GGA-PBEsol run on Mo (molybdenum) [Im-3m], random distribution of Ru on the Mo sublattice, concentration of 3.0 per 100 host sites finished: calculated density = 10.5 g/cm³, volume change relative to the perfect crystal with the same number of lattice sites (uncertainty at least 0.5 percentage points) = -0.3 %
PBEsol on r²SCAN geometries run on Pd2Si (palladium silicide) [P-62m], Ta_Pd, energetically preferred site among the inequivalent ones (remark: not checked against measurements) finished: solution energy of Ta relative to bulk Ta and bulk Pd = 1.23 eV
rev-vdW-DF2 run on single I-for-Si substitution 3.4 Å under the mixed Si–Ti termination of TiSi(210), axes b < c < a finished: z(I) − z(top atoms of clean surface) = -3.22 Å, I displacement from the ideal lattice site = 0.23 Å, shortest d(I–Ti) = 2.59 Å, shortest d(I–Si) = 2.71 Å, QTAIM charge of I = -0.96 e, maximal displacement magnitude among host atoms = 0.26 Å
rev-vdW-DF2 run on lattice diffusion of H in Ir (remark: the same calculation in r2SCAN missed its lab check) finished: migration barrier of interstitial H = 0.31 eV
r²SCAN + one-dimensional multiphonon theory with HSE06 coupling run on α-quartz silica, Ga_Si–Zr_Si, net magnetization 1 μB (q = 0), 0 μB (q = -1) (remark: the pair isn't bound at some charges; from an extrapolated curve; near or past the s-wave limit, so it only shows fast capture; depends on where the coupling is taken; such values missed their lab check badly, and real capture can be far faster) finished: hole-capture cross section of the -1 charge state at 300 K, direct multiphonon process = 2.4e-13 cm²
B2GP-PLYP-D3(BJ)//ωB97X-D3(BJ) run on the gas-phase dissociative ionization e⁻ + Sc(NH2)(OEt)2 → Sc(OEt)2⁺ + NH2 + 2 e⁻ (remark: not checked against measurements) finished: thermochemical threshold at 0 K = 9.83 eV
DD-PBE0 on HSE06 geometries run on AlN (aluminum nitride), O_N–Zr_Al, +1 charge state, S = 1/2, symmetry close to Cs finished: total net spin on aluminum atoms = 0.13 electrons, total net spin on nitrogen atoms = 0.16 electrons, total net spin on oxygen atoms = 0.07 electrons, total net spin on zirconium atoms = 0.64 electrons
r²SCAN on r²SCAN+rVV10 geometries run on glassy Hf2Si2O5N2, reaction Si-O + HCl → Si-Cl + H-O of one molecule with one Si-O bond, at one 1.6 Å bond picked for a low transition state and for a low product, with the attacked Si bonded to 3 O and 1 N, and the leaving O to 1 Si and 1 Hf at an angle of 137° to the bond (remark: barely checked against measurements; a learned potential made the glass; probably about 0.2 eV too low, to judge by coupled cluster on molecules; the search is unsure in glasses with a metal; the attacked bond doesn't fully break; a higher saddle may lie on the way) finished: energy of the activated complex relative to the free gas and the bare glass = 0.89 eV
HISS run on interstitial H atom in the vicinity of the a-Y2O3/a-SiO2 interface, depth of 1.3 Å in amorphous SiO2 from interface 1, 1 O neighbor(s) in charge state +1, 1 Si neighbor(s) in charge state -1, EF = E_VBM of a-Y2O3, referenced to molecular H2 (remark: one site in one model; not checked against measurements) finished: defect formation energy in charge state +1 = -3.58 eV, defect formation energy in charge state 0 = 2.49 eV
r²SCAN run on Zr-doped Zn2SnO4 (P4122), 6.25% Zr_Zn, 1.5×10²¹ cm⁻³, charge-neutral periodic doping, site bonded to 6 oxygen atoms, cell fixed to the undoped r2SCAN lattice, dopant site symmetry 2, no spin-orbit interaction (remark: not checked against measurements; another form is close in energy, and other methods may prefer it) finished: dopant-induced VB edge shift (host-core reference) = -0.099 eV, Bloch character retained by the valence band edge = 84 %, Zr contribution to the valence band maximum = 0.2 %, ΔEC on doping (host-core aligned) = -0.076 eV, spectral weight PKm(k) of the conduction band edge state = 97 %, Zr character of the CBM = 1.0 %
HSE06 on r²SCAN geometries run on non-crystalline Ga2O3, O atom (bonded to 3 Ga; 3.24 Å from the defect) at an O vacancy holding one H (charge +1; as H on metal; the missing O was bonded to 3 Ga; nearest metals Ga at 1.6 Å, Ga at 2.8 Å, Ga at 3.0 Å, Ga at 3.1 Å and Ga at 3.3 Å) (remark: such values missed their lab check; a learned potential made the glass) finished: NQCC C_Q for ¹⁷O = 7.19 MHz
ωB97M-V/SMD//B3LYP-D4 run on the aqueous cleavage of the Si-N bond of Si(OSiH3)2(NH2)-NHSiH3 (a cluster model of silicon oxynitride) by OH⁻ with N(CH3)4⁺, 3 further explicit waters, etchant at 1 mol/L, its parts already together, associative path (remark: this method missed its lab check; the change with temperature is unreliable; probably overstates the barrier, as another protonated group would leave first; ωB97M-V's Si-N barriers are far below those from measured etch rates) finished: largest free energy barrier at 80 °C measured from the reactants or any preceding on- or off-pathway minimum = 55.9 kJ mol⁻¹, log10 of the per-bond transition state theory rate in s⁻¹ at 80 °C with 1 M preformed etchant complex = 4.6